carlinite (Tl2S)
functional: r2SCAN+rVV10
distance between the nearest thallium and sulfur atoms: 2.83 Å

Sr3AgBi3 in C2/m
functional: r2SCAN+rVV10
distance between the nearest silver and bismuth atoms: 2.87 Å
distance between nearest bismuth atoms: 3.21 Å
distance between the nearest strontium and bismuth atoms: 3.31 Å
distance between the nearest strontium and silver atoms: 3.32 Å

U2Pu3NbN6 in C2/m
functional: r²SCAN
distance between the nearest niobium and nitrogen atoms: 2.27 Å
distance between the nearest uranium and nitrogen atoms: 2.33 Å
distance between the nearest plutonium and nitrogen atoms: 2.50 Å

WPd6Ga in P4/mmm
functional: r²SCAN
distance between nearest palladium atoms: 2.73 Å
distance between the nearest tungsten and palladium atoms: 2.73 Å
distance between the nearest palladium and gallium atoms: 2.75 Å

SrCo2AsN in Cmcm
functional: r²SCAN
distance between the nearest cobalt and nitrogen atoms: 1.79 Å
distance between the nearest cobalt and arsenic atoms: 2.44 Å
distance between the nearest strontium and nitrogen atoms: 2.65 Å

Ti2PtSi2 in C2/m
functional: r²SCAN
distance between nearest silicon atoms: 2.28 Å
distance between the nearest platinum and silicon atoms: 2.36 Å
distance between the nearest titanium and silicon atoms: 2.60 Å

Ta4Ru in I4/m
functional: r²SCAN
distance between the nearest tantalum and ruthenium atoms: 2.77 Å

ordered K2Se0.8S0.2 in I4/m
functional: r2SCAN+rVV10
distance between the nearest potassium and sulfur atoms: 3.22 Å
distance between the nearest potassium and selenium atoms: 3.29 Å

CoRh2TiO6 in R3
functional: r2SCAN+U
distance between the nearest titanium and oxygen atoms: 1.90 Å
distance between the nearest cobalt and oxygen atoms: 1.99 Å
distance between the nearest rhodium and oxygen atoms: 2.03 Å

Ti6NiRh in I4/mmm
functional: r²SCAN
distance between the nearest titanium and nickel atoms: 2.64 Å
distance between the nearest titanium and rhodium atoms: 2.64 Å
distance between nearest titanium atoms: 2.81 Å

NaCuScCl6 in C2
functional: r²SCAN
distance between the nearest copper and chlorine atoms: 2.32 Å
distance between the nearest scandium and chlorine atoms: 2.41 Å
distance between the nearest sodium and chlorine atoms: 2.77 Å

Sc10Si3Sb3 in P-62m
functional: r²SCAN
distance between the nearest scandium and silicon atoms: 2.76 Å
distance between nearest scandium atoms: 2.80 Å
distance between the nearest scandium and antimony atoms: 2.81 Å

Na3PrHo2Se6 in C2/m
functional: r2SCAN+rVV10
distance between the nearest holmium and selenium atoms: 2.85 Å
distance between the nearest sodium and selenium atoms: 2.94 Å
distance between the nearest praseodymium and selenium atoms: 2.96 Å

NaMnCrCl6 in P-31c
functional: r2SCAN+U
distance between the nearest chromium and chlorine atoms: 2.37 Å
distance between the nearest manganese and chlorine atoms: 2.54 Å
distance between the nearest sodium and chlorine atoms: 2.83 Å

Mg4Co7P6 in Im-3m
functional: r²SCAN
distance between the nearest cobalt and phosphorus atoms: 2.27 Å
distance between the nearest magnesium and cobalt atoms: 2.62 Å

LaBi3O4I4 in Amm2
functional: r2SCAN+rVV10
distance between the nearest bismuth and oxygen atoms: 2.27 Å
distance between the nearest lanthanum and oxygen atoms: 2.39 Å
distance between the nearest lanthanum and iodine atoms: 3.37 Å
distance between the nearest bismuth and iodine atoms: 3.38 Å